At the DFT (PBEsol) level, perovskite-phase SrTiO3 with Hf occupying 1 of the Ti sites in 4 formula units (strained (001) film lattice-matched in plane to LaNiO3, P4 space group, indexed on the pseudocubic cell with a ≤ b) (remark: the same calculation in PBEsol on the r2SCAN+rVV10 structure missed its lab check; for one orientation of the dopants) shows an ε_∞ along a of 5.67, a high-frequency relative permittivity ε_∞ in the b direction of 5.67 and an ε^∞_cc of 5.25.

At the PBEsol on r2SCAN+rVV10 geometries level, perovskite SrHfO3 with 4 Ba for Sr in 8 formula units (one quasi-random cell, stress-free, space group Pmm2, pseudocubic axes a ≤ b ≤ c) (remark: this method missed its lab check) shows an ε_∞ along a of 4.57, a high-frequency relative permittivity ε_∞ in the b direction of 4.57 and an ε^∞_cc of 4.63.